Calculations on Ca2NCl (R-3m) (-3% uniaxial strain along [0001]) with GGA-PBEsol yield a static relative permittivity of 13.1.